Calculated properties

At the r2SCAN+rVV10 level, PbZrO3(011) deposited on Sr3As4(010), lattice match 2 shows a work of separation per unit area of 1.17 J m-2, a closest atomic contact across the interface of 2.43 Å and an interfacial dipole of 0.494 eV. At the r2SCAN+rVV10 level, Cs2SnCl6(100) deposited on Cu2ZnSnS4(001) shows a work of separation per unit area of 0.359 J m-2 and a closest atomic contact across the interface of 2.36 Å. At the r2SCAN+rVV10 level, Ta(110) on BaO(001) (rock salt structure) shows an interfacial spacing d of 2.28 Å. According to r2SCAN+rVV10, Pbcn W2C(101) on P-3m1 HfS2(0001) has a closest atomic contact across the interface of 2.39 Å and an interfacial dipole of -1.08 eV. According to r2SCAN+rVV10, BaMoO3(110) deposited on Ru(10-10), lattice match 3 has a work of separation per unit area of 2.01 J m-2, a closest atomic contact across the interface of 1.95 Å and a work function of BaMoO3 minus that of Ru of -1.40 eV. According to r2SCAN+rVV10, P-6m2 TaN(10-11) on P-421m BaSe3(100), fit 3 (remark: this method failed a lab check: work of separation) has a work of separation per unit area of 3.45 J m-2. At the r2SCAN+rVV10 level, V5Si3(100) deposited on TiAl3(101) shows a work of separation per unit area of 3.86 J m-2, a closest atomic contact across the interface of 2.44 Å and a work function of V5Si3 minus that of TiAl3 of -0.502 eV. According to r2SCAN+rVV10, CoAl(110) deposited on monoclinic Al2O3(100) has a closest atomic contact across the interface of 2.11 Å and an interfacial dipole of 0.945 eV. At the r2SCAN+rVV10 with HSE06 band edges level, the Sc2O3(110)/Na2Se(110) heterojunction shows a barrier height for holes going from Sc2O3 to Na2Se of -1.70 eV and a barrier height for electrons going from Na2Se to Sc2O3 of 1.04 eV. At the r2SCAN+rVV10 with HSE06 band edges level, the PbTe(111)/TlSbTe2(0001) heterojunction, lattice match 2 shows a barrier height for holes going from PbTe to TlSbTe2 of -0.246 eV and a barrier height for electrons going from TlSbTe2 to PbTe of 0.0286 eV. At the r²SCAN level, GaZr (No. 141) shows an E_form of -0.72 eV atom⁻¹. At the r2SCAN+rVV10 level, YSb(100) deposited on KNO3(11-20) (remark: this method failed a lab check: work of separation) shows a work of separation per unit area of 0.538 J m-2. According to r2SCAN+rVV10 with HSE06 band edges, the GaAsO4(0001)/Si(111) heterojunction has a barrier height for holes going from GaAsO4 to Si of -3.60 eV and a barrier height for electrons going from Si to GaAsO4 of 0.594 eV. According to r2SCAN+rVV10, NdTe(100) deposited on NdSb(100) has a work of separation per unit area of 1.42 J m-2, a closest atomic contact across the interface of 3.13 Å and a work function of NdTe minus that of NdSb of -0.920 eV. According to r2SCAN+rVV10, TaP(101) deposited on Ca3GeO(110) (remark: this method failed a lab check: work of separation) has a work of separation per unit area of 2.21 J m-2. At the r²SCAN level, Ni16MgLa2 (No. 160) shows a crystal density of 8.36 g/cc, an energy above the lowest-energy combination of other phases of 30 meV atom⁻¹, a cohesion energy of 4.57 eV atom⁻¹ and a density of states at the Fermi energy of 1.03 per eV per atom.